Computed values

1. gaseous AlCl(NH3), name: amminechloroaluminium: PBE0-D3(BJ)//ωB97X-D3(BJ) (remark: not checked against measurements; the ion is at best metastable; a dipole-bound anion wouldn't show in this basis) adiabatic electron affinity (the anion is in loosely held pieces) 0.00 eV
2. gaseous PH(OEt), name: ethoxohydridophosphorus: ωB97M-V//ωB97X-D3(BJ) (remark: not checked against measurements) adiabatic electron affinity 0.84 eV
3. gaseous NbF4(NH3), name: amminetetrafluoroniobium: ωB97M-V//ωB97X-D3(BJ) (remark: not checked against measurements) adiabatic electron affinity (the anion is in loosely held pieces) 0.85 eV
4. gaseous SiH2(OCH2CF3), name: dihydrido(2,2,2-trifluoroethoxo)silicon: ωB97M-V//ωB97X-D3(BJ) (remark: not checked against measurements) adiabatic electron affinity 1.86 eV
5. gaseous MoCpF, name: (cyclopentadienyl)fluoromolybdenum: B2GP-PLYP-D3(BJ)//ωB97X-D3(BJ) (remark: not checked against measurements; spin-contaminated) adiabatic electron affinity 0.61 eV, anion vertical detachment energy 0.61 eV
6. gaseous C3F8, name: octafluoropropane: B2GP-PLYP-D3(BJ)//ωB97X-D3(BJ) (remark: not checked against measurements; the ion is at best metastable) adiabatic electron affinity (the anion is much stretched) -0.11 eV, anion vertical detachment energy (the anion is much stretched) 3.02 eV
7. gaseous Si2Cl6, name: hexachlorodisilane (HCDS): B2GP-PLYP-D3(BJ)//ωB97X-D3(BJ) (remark: not checked against measurements) adiabatic electron affinity 1.14 eV, anion vertical detachment energy 2.65 eV
8. gaseous S2, name: disulfur: PBE0-D3(BJ)//ωB97X-D3(BJ) (remark: this method's mean absolute error is over its lab check's limit) adiabatic electron affinity 1.59 eV
9. gaseous SbI2, name: antimony diiodide: CCSD(T)//ωB97X-D3(BJ) (remark: not checked against measurements; a ground state's spin is unsure) adiabatic electron affinity 2.12 eV
10. gaseous i-Si4H10, name: isotetrasilane: PBE0-D3(BJ)//ωB97X-D3(BJ) (remark: not checked against measurements) adiabatic electron affinity 0.16 eV, anion vertical detachment energy 1.24 eV
11. gaseous GaEt3, name: triethylgallium (TEGa): ωB97M-V//ωB97X-D3(BJ) (remark: not checked against measurements; the ion is at best metastable) adiabatic electron affinity -0.09 eV, anion vertical detachment energy 0.67 eV
12. gaseous CF3CFCN: ωB97M-V//ωB97X-D3(BJ) (remark: not checked against measurements) adiabatic electron affinity 2.67 eV
13. gaseous Li(OAc), name: (acetato)lithium: ωB97M-V//ωB97X-D3(BJ) (remark: not checked against measurements; more diffuse functions might bind the anion more) adiabatic electron affinity 0.00 eV, anion vertical detachment energy 0.02 eV
14. gaseous TaCl2(OtBu), name: (tert-butoxo)dichlorotantalum: ωB97M-V//ωB97X-D3(BJ) (remark: not checked against measurements; spin-contaminated) adiabatic electron affinity 0.73 eV
15. gaseous SH, name: sulfanyl radical: B2GP-PLYP-D3(BJ)//ωB97X-D3(BJ) adiabatic electron affinity 2.18 eV
16. gaseous CH2, name: methylene: PBE0-D3(BJ)//ωB97X-D3(BJ) (remark: this method's mean absolute error is over its lab check's limit) adiabatic electron affinity 0.54 eV